DFT results

Formula, System, Theory, Remark, Static permittivity perpendicular to c (at fixed strain), Static permittivity along c (at fixed strain)
"wz-ZnO:Li,Ga with 25% Li and 25% Ga as percentages of all cation sites", "cell and ions relaxed to zero stress, single Zn₂₄Li₁₂Ga₁₂O₄₈ SQS cell", DFT-LDA, not checked against measurements, 9.13, 9.74
wurtzite-type GaN with boron substituted on 16.7% of the cation sites, "(0001)-oriented film at +3% biaxial strain, single Ga₄₀B₈N₄₈ special quasirandom structure", r²SCAN+rVV10, not checked against measurements, 11.15, 11.09
wurtzite-type GaN with erbium substituted on 4.17% of the cation sites, "cell and ions relaxed to zero stress, single Ga₄₆Er₂N₄₈ SQS cell", GGA-PBEsol, not checked against measurements, 10.34, 11.51
wz-ZnO alloyed with S at an anion fraction of 2.08%, Zn₄₈O₄₇S cell at its equilibrium lattice parameters, GGA-PBEsol, not checked against measurements, 10.07, 10.94
hexagonal wurtzite Zn₀.₆₇Mg₀.₃₃O with 4.17% oxygen deficiency in the form of uncompensated vacancies, "cell and ions relaxed to zero stress, single Zn₃₂Mg₁₆O₄₆ SQS cell", r2SCAN meta-GGA, not checked against measurements, 7.94, 8.96
wurtzite Ga0.75Sc0.25N with Lu on 8.33% of the cation sites, "stress-free, one quasi-random Ga32Sc12Lu4N48 cell", DFT-LDA, not checked against measurements, 10.93, 13.91
wurtzite Al0.75Sc0.25N with Y on 16.7% of the cation sites, "(0001) film at 0% biaxial strain, one quasi-random Al28Sc12Y8N48 cell", r²SCAN+rVV10, not checked against measurements, 10.32, 14.36
"wz-GaN:Zn,Zr with 8.33% Zn and 8.33% Zr as percentages of all cation sites", "cell and ions relaxed to zero stress, single Ga₄₀Zn₄Zr₄N₄₈ SQS cell", r²SCAN+rVV10, not checked against measurements, 10.41, 12.95